When SiGeO₄ with the STF topology at 325 K and 8 bar (single-gas Cl₂ adsorption) is calculated with the DFT code (rVV10), the heat of adsorption is 37.6 kJ/mol, the barrier through the crystal is 2.44 RT and the log10 of the Henry constant in mmol/(g bar) is 2.19.
We ran PBE-D4 on SiO₂ with the STF topology at 330 K and 1.5 bar (single-gas SF₆ adsorption) and found that its heat of adsorption is 45.9 kJ/mol and its barrier through the crystal is 3.46 RT.